Calculated properties

transition-state theory on rev-vdW-DF2//r2SCAN+rVV10 (no better than guessing on published processes) predicts that the initial uptake of MoCl5 after the inhibitor butylphosphonic acid (100 Pa; a layer with a one-molecule gap in each cell wherever it stays) on pair of bare Cu(111) and, as its reference, amorphous SiO2 with 4.1 OH/nm² (precursor supplied at 10 Pa) (remark: this method missed its lab check on sticking probabilities; first steps on ideal surfaces, not a film's selectivity; one patch of a glass that a learned potential made; the slab has a lower form; this approach missed its lab check on selectivity; uptake on Cu(111) is rough) has a log10 of the uptake rate on Cu(111) over that on SiO2 (550 °C) of 0.1.